Calculated properties

DFT (PBEsol) gives a neutral fluorine vacancy defect (6-fold site) in Rb2KMnF6 (space group I4/m) (30-atom simulation cell, with respect to the elemental phases) a formation energy of 4.4 eV. DFT-LDA predicts that a (100) slab of HgP2 (space group Pna21) (film thickness 14.7 Å) has an electron affinity of 3.3 eV. CHGNet 0.3.0 (machine-learned potential) predicts that a (010) slab of ordered Sc0.5Ga0.5N (space group Cm) (film thickness 5.1 Å) has a surface energy of 0.9 J/m2. DFT (PBEsol) predicts that a (100) slab of HfNb2Sn (space group P21/m) (film thickness 12.7 Å) has a surface energy of 2.3 J/m2. HSE06 hybrid DFT gives a neutral aluminum vacancy defect in Zr6AlO (space group R-3) (cell size N_atoms = 32) a density of states within about 0.4 eV of the Fermi level of 0.720 states/eV per atom. r²SCAN+SOC gives a neutral tantalum vacancy defect (next to 5 Ge, 8 Ta and 2 V) in Ta9VGe6 (space group Amm2) (32-atom simulation cell, with respect to the elemental phases) (remark: doubtful: it includes the strain energy of another functional's geometry) a formation energy of 1.9 eV. r²SCAN+rVV10 gives ordered Mn2Ga0.5Al2.5 (space group C2/m) a density of states within about 0.2 eV of the Fermi level of 0.438 states/eV per atom, a spin polarisation near the Fermi level of -21.34 % and a largest spin moment on one atom of 3.086 μB. GAM predicts that a (11-20) slab of Zn5SSe3Te (space group R3m) (film thickness 6.0 Å) (remark: doubtful: it includes the strain energy of another functional's geometry) has a surface energy of 0.3 J/m2. DFT (PBEsol) predicts that a palladium atom occupying a nickel lattice site (site 2 of 2) in Ni2CuAl4 (space group C2/m) (dopant: Pd, 12.5%) has a density of states within about 0.4 eV of the Fermi level of 0.305 states/eV per atom. HISS gives a 2D form of MgSn4ZnO6 (space group Cm) (layer count 1) a computed smallest direct gap of 3.583 eV. optB88-vdW predicts that a niobium atom occupying a tantalum lattice site in Ba3Ta4O12 (space group Im-3m) (on 1 of 8 sublattice sites) has a density of states within about 0.4 eV of the Fermi level of 0.179 states/eV per atom. HSE06 hybrid DFT gives a (11-20) slab of ZnInAsSe (space group R3m) (film thickness 12.5 Å) a computed band gap of 1.7 eV. SOGGA predicts that a neutral P vacancy (next to 2 Al and 2 In) in In2GaAl3P6 (space group C2) (36-atom cell, from the pure elements) (remark: doubtful: it includes the strain energy of another functional's geometry) has a formation energy of 2.9 eV. MGGAC gives Zn2Sn2AsSb3 (space group C2) a computed band gap of 0.9 eV. r2SCAN meta-GGA predicts that a (110) slab of Y2ZnIn (space group P4/mmm) (film thickness 12.7 Å) has a mean distance to the nearest neighbour of 3.113 Å, a distance between the film's outermost nuclei of 10.35 Å and a shortest distance between two atoms of 3.036 Å. MACE-MPA-0 (machine-learned potential) predicts that Cd substituting for Ga (site 1 of 4) in InGa4BP6 (space group P1) (1 in 8) has a substitution energy of 0.8 eV. MACE-MPA-0 (machine-learned potential) gives Zr3Co2RhCu3Si6 (space group F222) a transverse speed of sound in a polycrystal of 3.460 km/s and an elastic Debye temperature of 474.2 K. DFT (PBEsol) predicts that Zr substituting for Tm in NaTmS2 (space group R-3m) (25% Zr) has a density of states within about 0.4 eV of the Fermi level of 1.113 states/eV per atom, a spin polarisation near the Fermi level of -99.10 %, a net spin moment of the cell of 5 μB and a largest spin moment on one atom of 1.569 μB. rVV10 predicts that SnB2O3F2 (space group P31m) has an electron effective mass of 1.08 m_e. r2SCAN meta-GGA predicts that a neutral Y vacancy (6-fold site) in Y3Al2 (space group P4/mbm) (30-atom cell) has a mean outward shift of the defect site's first shell of neighbours of 0.023 Å and a largest shift of a host atom of 0.151 Å. B3PW91 gives a tungsten atom occupying a ruthenium lattice site in FeSi-type ruthenium monosilicide (on 1 of 16 sublattice sites) (remark: doubtful) a computed gap between filled and empty levels of 0.000 eV, a net spin moment of the cell of 0.500 μB and a largest spin moment on one atom of 0.191 μB. HISS predicts that a tantalum atom occupying a titanium lattice site in TiAl7 (space group P2/m) (on 1 of 4 sublattice sites) has a density of states within about 0.4 eV of the Fermi level of 0.355 states/eV per atom. HSE12 predicts that a neutral carbon-on-nitrogen antisite defect in a sheet of CuC4N2H4Cl2 (cell size N_atoms = 26) has a computed gap between filled and empty levels of 2.912 eV, a net spin moment of the cell of 1 μB and a largest spin moment on one atom of 0.716 μB. DFT (PBEsol) predicts that KRbCo4Se4 (space group Cmmm) has a density of states within about 0.4 eV of the Fermi level of 0.859 states/eV per atom, a spin polarisation near the Fermi level of 22.92 %, a shear modulus (Hill average) of 29.33 GPa, a Young's modulus (Hill average) of 73.17 GPa, a highest zone-centre vibration of the computed cell of 270.9 cm⁻¹ and a largest spin moment on one atom of 0.767 μB.